Simulation summary

reaction N2H4* → 2 NH2* on Rh(211) precovered with 1.7 hfac per nm², 1.78 nm² cell, hfac: hexafluoroacetylacetonate; rev-vdW-DF2 (remark: this method missed its lab check on clean surfaces' barriers; the layer rearranges into a higher form than its reference, and a lower one may exist; the layer has a lower arrangement that the search missed; the search may have missed a lower arrangement of the layer); forward activation barrier from the adsorbed reactant 0.58 eV
the reaction AlI3* → AlI2* + I* on Al/Rh-terminated RhAl(110) precovered with 5.9 Cl per nm², 1.01 nm² cell; r2SCAN+rVV10//rev-vdW-DF2 (remark: the same calculation in rev-vdW-DF2 missed its lab check on clean surfaces' barriers; an adsorbate has partly split; a ligand has nearly left the adsorbed molecule; the saddle has no imaginary mode on a rigid slab); forward activation barrier from the adsorbed reactant 0.54 eV
IrF$_{6}$* dissociation to IrF$_{5}$* and F* on the Al/Ir-terminated IrAl(110) surface with 15.6 preadsorbed Ir atoms per nm², surface cell area 1.02 nm²; r2SCAN+rVV10//rev-vdW-DF2 (remark: the same calculation in rev-vdW-DF2 missed its lab check on clean surfaces' barriers; DFT didn't follow the whole path); forward activation barrier from the adsorbed reactant 0.39 eV; transition-state energy relative to the gas-phase reactant -2.42 eV; ΔΔE_TS (covered − clean, each vs. gas phase) 2.09 eV
Al(CH$_{3}$)Cl(a) → Al(CH$_{3}$)(a) + Cl(a) on the Al-terminated (10-11) face of Ni$_{2}$Al$_{3}$; optB88-vdW//rev-vdW-DF2 (remark: the same calculation in rev-vdW-DF2 missed its lab check); forward activation barrier from the adsorbed reactant 0.04 eV
Mo(C$_{6}$H$_{6}$)$_{2}$(a) → Mo(C$_{6}$H$_{6}$)(a) + C$_{6}$H$_{6}$(a) on Mo(321) precovered with 10.8 × 10¹⁴ NH/cm², surface cell area 1.67 nm²; RPBE//rev-vdW-DF2 (remark: an adsorbed state may be short-lived; it may split as it lands; a lower path may have been missed; the reactant is unbound in this method, so this means little); forward activation barrier from the adsorbed reactant 2.26 eV
reaction Ni(iPr-amd)2* → Ni(iPr-amd)* + iPr-amd* on Ni/Si-terminated NiSi(111) precovered with 3.9 Cl per nm², 1.54 nm² cell, iPr-amd: N,N'-diisopropylacetamidinate; rev-vdW-DF2 (remark: this method missed its lab check on clean surfaces' barriers; the surface itself rearranges; the layer rearranges into a higher form than its reference, and a lower one may exist; an adsorbed state may be short-lived; the saddle has no imaginary mode on a rigid slab; the search may have missed a lower arrangement of the layer); forward activation barrier from the adsorbed reactant 0.37 eV
on Cu(111), the step Cu(cyclo-CCHCHCHCH)(a) → Cu(a) + cyclo-CCHCHCHCH(a); optB88-vdW//rev-vdW-DF2 (remark: the same calculation in rev-vdW-DF2 missed its lab check; an adsorbate's ring lies on the surface, and has nearly left its metal); forward activation barrier from the adsorbed reactant 0.63 eV
the reaction cyclo[C(CH3)(SiCl3)CHCHCHCH]* → (MeCp)* + SiCl3* on Si-terminated ZrSi2(021) (axes c < a < b); r2SCAN+rVV10//rev-vdW-DF2 (remark: the same calculation in rev-vdW-DF2 missed its lab check; further bonds break past the saddle); forward activation barrier from the adsorbed reactant 1.57 eV; transition-state energy relative to the gas-phase reactant 0.33 eV
reaction Si2Cl6* → 2 SiCl3* on Si-terminated CoSi2(111) precovered with 1.3 iPr-amd per nm², 1.49 nm² cell, iPr-amd: N,N'-diisopropylacetamidinate; optB88-vdW//rev-vdW-DF2 (remark: the same calculation in rev-vdW-DF2 missed its lab check on clean surfaces' barriers; only an estimate, as no saddle converged); forward activation barrier from the adsorbed reactant 1.94 eV; transition-state energy relative to the gas-phase reactant 1.18 eV
the reaction CH2OH* → HCHO* + H* on Ir(100); optB88-vdW//rev-vdW-DF2 (remark: the same calculation in rev-vdW-DF2 missed its lab check); forward activation barrier from the adsorbed reactant 0.58 eV
the reaction Ru(CH2CHCH2)2(cod)* → Ru(cyclo[CCH2CH2CHCHCH2CH2CH])(CH2CHCH2)2* + H* on Ru(0001) precovered with 10.1 H per nm², 1.59 nm² cell, cod: 1,5-cyclooctadiene; optB88-vdW//rev-vdW-DF2 (remark: the same calculation in rev-vdW-DF2 missed its lab check on clean surfaces' barriers; the search may have missed a lower arrangement of the layer); forward activation barrier from the adsorbed reactant 1.35 eV; ΔΔE_TS (covered − clean, each vs. gas phase) 0.63 eV
reaction Ti(CH3)Cl3* → Ti(CH2)Cl3* + H* on Al-terminated γ-TiAl(110) precovered with 6.6 C2H5 per nm², surface cell area 1.37 nm²; r2SCAN+rVV10//rev-vdW-DF2 (remark: the same calculation in rev-vdW-DF2 missed its lab check on clean surfaces' barriers; the surface itself rearranges; an adsorbed state may be short-lived; the layer rearranges into a higher form than its reference, and a lower one may exist; may include a further rebuilding of the surface; the slab's lower magnetic state isn't used); forward activation barrier from the adsorbed reactant 2.85 eV
reaction Mo((CH3)3CN)2(N(CH3)2)2* → Mo((CH3)3CN)(N(CH3)2)2* + (CH3)3CN* on Si-terminated tetragonal MoSi2(112) precovered with 4.8 H per nm², surface cell area 1.65 nm²; optB88-vdW//rev-vdW-DF2 (remark: the same calculation in rev-vdW-DF2 missed its lab check on clean surfaces' barriers); forward activation barrier from the adsorbed reactant 1.66 eV; transition-state energy relative to the gas-phase reactant -1.33 eV
the reaction Al(CH3CH(CH2)CH3)(Me-amd)* → Al(Me-amd)* + CH3CH(CH2)CH3* on Al/Cu-terminated η2-CuAl(001) (axes b < c < a), Me-amd: N,N'-dimethylacetamidinate; r2SCAN+rVV10//rev-vdW-DF2 (remark: the same calculation in rev-vdW-DF2 missed its lab check; a much lower path may exist); forward activation barrier from the adsorbed reactant 1.68 eV
the reaction ScCp2Cl* → ScCp2* + Cl* on Sc/Si-terminated ScSi(010) (axes c < a < b); RPBE//rev-vdW-DF2; forward activation barrier from the adsorbed reactant 0.20 eV; transition-state energy relative to the gas-phase reactant -0.46 eV
Ni(CH$_{2}$CHCH$_{2}$)$_{2}$* → Ni(CH$_{2}$CHCH$_{2}$)* + CH$_{2}$CHCH$_{2}$* on CH$_{3}$-precovered (6.4 nm⁻²) Al/Ni-terminated NiAl(110), surface cell area 0.94 nm²; r2SCAN+rVV10//rev-vdW-DF2 (remark: the same calculation in rev-vdW-DF2 missed its lab check on clean surfaces' barriers; the barrier may be far too high, as the path may not begin at the reactant's lowest pose; the layer rearranges into a higher form than its reference, and a lower one may exist); forward activation barrier from the adsorbed reactant 1.12 eV; transition-state energy relative to the gas-phase reactant 0.51 eV
the reaction CH3CH2C* → CH3CHC* + H* on Si/Ti-terminated C54-TiSi2(131) (axes a < b < c); RPBE//rev-vdW-DF2; forward activation barrier from the adsorbed reactant 0.57 eV
Si$_{2}$H$_{6}$* dissociation into SiH$_{3}$SiH$_{2}$* and H* on Si-terminated TaSi$_{2}$(10-12) with 15.7 preadsorbed F atoms per nm², surface cell area 1.53 nm²; optB88-vdW//rev-vdW-DF2 (remark: the same calculation in rev-vdW-DF2 missed its lab check on clean surfaces' barriers; the surface itself rearranges; the layer rearranges into a lower form than its reference; it may split as it lands; the layer has a lower arrangement that the search missed; counts from the reactant's rearranged layer; the search may have missed a lower arrangement of the layer; may include a further rebuilding of the surface); forward activation barrier from the adsorbed reactant 0.85 eV
reaction AlH(CH3)2* → Al(CH3)2* + H* on Al-terminated θ-CuAl2(001) precovered with 2.2 dmap per nm², 1.83 nm² cell, dmap: 1-dimethylamino-2-propoxide; RPBE//rev-vdW-DF2 (remark: the layer rearranges into a higher form than its reference, and a lower one may exist; the surface itself rearranges; the top lies below the separated reactants or products); forward activation barrier from the adsorbed reactant 0.48 eV
surface reaction HI(a) → H(a) + I(a) over Al-terminated Al$_{3}$Ti(110) precovered by I at 6.4 per nm², surface cell area 1.4 nm²; optB88-vdW//rev-vdW-DF2 (remark: the same calculation in rev-vdW-DF2 missed its lab check on clean surfaces' barriers; the layer has a lower arrangement that the search missed); forward activation barrier from the adsorbed reactant 0.75 eV; transition-state energy relative to the gas-phase reactant 0.41 eV; ΔΔE_TS (covered − clean, each vs. gas phase) 0.76 eV
RuCl2(CO)3* ⟶ RuCl(CO)3* + Cl* on a 3.7 nm⁻² Cl-precovered, Al-terminated RuAl(100) surface, periodic surface cell of 1.07 square nanometres; rev-vdW-DF2 (remark: this method missed its lab check on clean surfaces' barriers; the barrier may be too high, as the path starts above the reactants' lowest state; the search may have missed a lower arrangement of the layer); forward activation barrier from the adsorbed reactant 0.86 eV; transition-state energy relative to the gas-phase reactant -3.25 eV
Al(C$_{2}$H$_{5}$)$_{2}$Br* → Al(C$_{2}$H$_{5}$)$_{2}$* + Br* on the Al-terminated D0₂₃ ZrAl$_{3}$(110) surface; r2SCAN+rVV10//rev-vdW-DF2 (remark: the same calculation in rev-vdW-DF2 missed its lab check; a reactant or product has no intact minimum); forward activation barrier from the adsorbed reactant 0.02 eV; transition-state energy relative to the gas-phase reactant -1.80 eV